SiTaZr (Pnma, orthorhombic)
functional: r2SCAN meta-GGA
shear modulus of elasticity: 100 GPa
E: 250 GPa

SrPt2 (Fd-3m)
functional: r2SCAN+rVV10
total magnetic moment per atom: 0.00 μB/atom

Nb$_{4}$RuTa$_{4}$ (R3, rhombohedral), (11$\bar{2}$3) slab
functional: r2SCAN+rVV10
E$_{surf}$: 2.81 J/m²

Al$_{4}$Ca$_{3}$O$_{10}$Zn (Pca2$_{1}$, orthorhombic)
functional: r2SCAN meta-GGA
mass per unit volume: 3.28 g/cm³
signed distance to the hull of all other phases (positive above): 9 meV atom⁻¹
cohesive energy per atom: 5.93 eV/atom